DFT results

rev-vdW-DF2 gives CH3(ads) on (Al,Co)-terminated CoAl(110) with Cl preadsorbed at 6.6 nm⁻² (0.91 nm² of surface per periodic cell) a shortest C-Co distance (adsorbate C, surface Co) of 2.12 angstrom, a shortest C-Al distance (adsorbate C, surface Al) of 2.20 angstrom, a shortest H-Co distance (adsorbate H, surface Co) of 1.80 angstrom and a largest C-H bond length inside the adsorbate of 1.15 angstrom.
PBEsol on HSE06 geometries predicts that the Ti_{C} defect in diamond (carbon) (charge +1, spin 1/2, about C1 symmetry, nucleus: Ti with 12 C at 1.81 to 2.61 Å, part of the defect and with the most spin) (remark: transition-metal guests' couplings missed their lab check; much of the isotropic part may be the PAW potential's error; the orbital term is left out, and may be large) has an A_iso(⁴⁷Ti) of 3.65 MHz.
r2SCAN+rVV10 gives the reaction Si-C + HBr → Si-Br + H-C of one molecule with one Si-C bond in Si42C10O64 model of amorphous silicon oxycarbide containing 9 at.% carbon and no hydrogen (r(Si–C) = 1.97 Å, one bond chosen for a low product energy, attacked SiO_3C_1, leaving CSi_4, angles to the bond 100°, 110°, 111°) (remark: the glass is a bond-switching model) a zero-point contribution to the precursor-state energy (referenced to the gas-phase molecule and pristine glass) of 0.04 eV and a reaction-energy zero-point correction ΔZPE (free gas and pristine glass as reference) of 0.17 eV.
PBEsol on r2SCAN geometries predicts that W diffusion by exchange with a vacancy in AlOs (Pm-3m) (on the Al sublattice, in a pair with one Al vacancy) (remark: not checked against measurements; in the lowest pair an atom of Os has filled the Al vacancy and left its own site empty) has an impurity–vacancy binding energy (positive if attractive) of 0.02 eV.